Simulation summary

- O3-CrKS2, NSP calculation: PBEsol+U (remark: doubtful: it includes the strain energy of another functional's geometry) energy relative to the ferromagnetic start 3751 meV per Cr atom
- CrTaO4 (I41md), no spin: PBEsol energy relative to the ferromagnetic start 918.2 meV per Cr atom
- Cr4CdMgSe8 (F-43m, no. 216), NSP calculation: rSCAN (remark: doubtful: it includes the strain energy of another functional's geometry) energy relative to the ferromagnetic start 1952 meV per Cr atom